Computed values

3R-silver cobaltite, temperature: 300, grain: 50 by Boltzmann equation in r2SCAN+U -> average lattice thermal conductivity at 300 K from the Boltzmann transport equation with r2SCAN+U 79.60 W/(m K), minimum over directions of the lattice thermal conductivity κl at 300 K from Boltzmann transport using r2SCAN with a Hubbard U correction 42.41 W/(m K), κL,max/κL,min at 300 K from the r²SCAN+U phonon BTE 2.32, average frequency-normalised phonon broadening at 300 K from r2SCAN+U Boltzmann transport calculations 0.39 %, κC/(κP + κC) at T = 300 K (r2SCAN+U phonon BTE) 0.08 %, average κ_lat (r2SCAN+U, 300 K, grain size 50 nm) 30.8 W/(m K)
LiVO2 (C2/m), temperature: 300 by Boltzmann equation in r2SCAN+U (remark: without scattering by spins) -> average lattice thermal conductivity at 300 K from the Boltzmann transport equation with r2SCAN+U 9.68 W/(m K), smallest eigenvalue of the κ_lat tensor (r2SCAN+U, T = 300 K) 5.56 W/(m K), lattice thermal conductivity anisotropy κ_max/κ_min at 300 K (r2SCAN+U) 2.1
TiRh2MgO6 (R3), temperature: 300 by Boltzmann equation in r2SCAN+U -> average lattice thermal conductivity at 300 K from the Boltzmann transport equation with r2SCAN+U 19.59 W/(m K), minimum over directions of the lattice thermal conductivity κl at 300 K from Boltzmann transport using r2SCAN with a Hubbard U correction 18.31 W/(m K), κL,max/κL,min at 300 K from the r²SCAN+U phonon BTE 1.21, average frequency-normalised phonon broadening at 300 K from r2SCAN+U Boltzmann transport calculations 1.00 %, κC/(κP + κC) at T = 300 K (r2SCAN+U phonon BTE) 1.12 %
V2NaCsSi4O12 (C2/m), temperature: 300 by Boltzmann equation in r2SCAN+U (remark: without scattering by spins) -> average lattice thermal conductivity at 300 K from the Boltzmann transport equation with r2SCAN+U 11.66 W/(m K), smallest eigenvalue of the κ_lat tensor (r2SCAN+U, T = 300 K) 1.50 W/(m K), lattice thermal conductivity anisotropy κ_max/κ_min at 300 K (r2SCAN+U) 11.6
V4PbO9 (P4/n), temperature: 300 by Boltzmann equation in r2SCAN+U (remark: without scattering by spins) -> average lattice thermal conductivity at 300 K from the Boltzmann transport equation with r2SCAN+U 4.21 W/(m K), smallest eigenvalue of the κ_lat tensor (r2SCAN+U, T = 300 K) 2.19 W/(m K), lattice thermal conductivity anisotropy κ_max/κ_min at 300 K (r2SCAN+U) 2.4
MoBO3 (R-3c), temperature: 300 by Boltzmann equation in r2SCAN+U (remark: without scattering by spins) -> average lattice thermal conductivity at 300 K from the Boltzmann transport equation with r2SCAN+U 37.60 W/(m K), smallest eigenvalue of the κ_lat tensor (r2SCAN+U, T = 300 K) 34.4 W/(m K), κL,max/κL,min at 300 K from the r²SCAN+U phonon BTE 1.14
Ti4V2O11 (P-1), temperature: 300 by Boltzmann equation in r2SCAN+U (remark: without scattering by spins) -> average lattice thermal conductivity at 300 K from the Boltzmann transport equation with r2SCAN+U 4.34 W/(m K), minimum over directions of the lattice thermal conductivity κl at 300 K from Boltzmann transport using r2SCAN with a Hubbard U correction 3.79 W/(m K), κL,max/κL,min at 300 K from the r²SCAN+U phonon BTE 1.34
Mg4VO5 (I4/m), temperature: 300, grain: 20 by Boltzmann equation in r2SCAN+U (remark: without scattering by spins) -> average lattice thermal conductivity at 300 K from the Boltzmann transport equation with r2SCAN+U 33.31 W/(m K), minimum over directions of the lattice thermal conductivity κl at 300 K from Boltzmann transport using r2SCAN with a Hubbard U correction 32.99 W/(m K), κL,max/κL,min at 300 K from the r²SCAN+U phonon BTE 1.03, average κ_lat (r2SCAN+U, 300 K, grain size 20 nm) 10.5 W/(m K)
Ni3Rb2SbO8 (P-1), temperature: 300 by Boltzmann equation in r2SCAN+U (remark: without scattering by spins) -> average lattice thermal conductivity at 300 K from the Boltzmann transport equation with r2SCAN+U 4.21 W/(m K), minimum over directions of the lattice thermal conductivity κl at 300 K from Boltzmann transport using r2SCAN with a Hubbard U correction 2.42 W/(m K), κL,max/κL,min at 300 K from the r²SCAN+U phonon BTE 2.20
Cu3AgNa2O6 (C2/m), temperature: 300 by Boltzmann equation in r2SCAN+U -> average lattice thermal conductivity at 300 K from the Boltzmann transport equation with r2SCAN+U 10.05 W/(m K), smallest eigenvalue of the κ_lat tensor (r2SCAN+U, T = 300 K) 2.38 W/(m K), lattice thermal conductivity anisotropy κ_max/κ_min at 300 K (r2SCAN+U) 10.6, mode-averaged phonon linewidth normalized by frequency at 300 K in r2SCAN with a Hubbard U correction 2.3 %, κC/(κP + κC) at T = 300 K (r2SCAN+U phonon BTE) 4.00 %
CuRb3O2 (P2_1/c), temperature: 300 by Boltzmann equation in r2SCAN+U -> average lattice thermal conductivity at 300 K from the Boltzmann transport equation with r2SCAN+U 0.77 W/(m K), minimum over directions of the lattice thermal conductivity κl at 300 K from Boltzmann transport using r2SCAN with a Hubbard U correction 0.70 W/(m K), κL,max/κL,min at 300 K from the r²SCAN+U phonon BTE 1.23, mode-averaged phonon linewidth normalized by frequency at 300 K in r2SCAN with a Hubbard U correction 7.6 %, relative coherence contribution to the lattice thermal conductivity at 300 K (r2SCAN+U) 38 %